First-principles data

Within r2SCAN meta-GGA, CuPSe (space group Pnma) is found to have a G-modulus of 28 GPa and a Young's modulus E of 75 GPa.
Within DFT (PBEsol), Ga2Ge3O9 (space group Cm) (compare: mixture) is found to have a V0 (PBEsol) of 10.67 Å^3/atom and a formation energy calculated with the PBEsol functional of -1.780 eV/atom.